r²SCAN molecular dynamics gives the recoil ejection of SiF from the surface of β-Si3N4(0001) carrying 6.0 nm⁻² F and 6.0 nm⁻² NH (kick 50° from the outward normal at a random open azimuth to the group SiF as a whole, which has 3 Si-N bonds to the surface and whose Si lies 1.28 Å below the highest atom, 1.50 nm² cell at 0 K) (remark: not checked against measurements) an outward kinetic energy left to the SiF once it has escaped (estimated after a recoil of 27.73 eV) of 1.26 eV and an outward kinetic energy left to the SiF once it has escaped (estimated after a recoil of 29.25 eV) of 2.17 eV.